Simulation summary

| Crystal | Symmetry | Method | Remark | Energy of formation [eV per atom] |
|---|---|---|---|---|
| AgAuPdSn | Pmn21 | AM05 | doubtful: it includes the strain energy of another functional's geometry | -0.22 |